Calculated properties

Formula, Space group, System, Functional, Remark, Result
Zn2Ge2AsP3, C2, positive charge carriers (holes), HSE06 + SOC, -, thermopower at 600 K for a doping level of 1e+18 cm⁻³ 583 μV K⁻¹; thermopower at 600 K for a doping level of 1e+19 cm⁻³ 387 μV K⁻¹; thermopower at 600 K for a doping level of 1e+20 cm⁻³ 210 μV K⁻¹; thermopower at 600 K for a doping level of 1e+21 cm⁻³ 80 μV K⁻¹
Cu2WSe4, I-42m, positive charge carriers (holes), r2SCAN + SOC, "The undoped crystal's own electrons and holes change the coefficient by 10 μV/K or more up to 10¹⁸ per cm³ at 900 K, and the second set's often at heavier doping and lower temperature too. Those values hang on the gap, and on giving electrons and holes the same relaxation time. r2SCAN usually makes a gap too narrow. HSE06 gives these bands a gap of 1.89 eV", maximum PF/τ at 300 K 14 ×10¹⁰ W/(m K² s); maximum PF/τ at 600 K 33 ×10¹⁰ W/(m K² s); maximum PF/τ at 900 K 48 ×10¹⁰ W/(m K² s)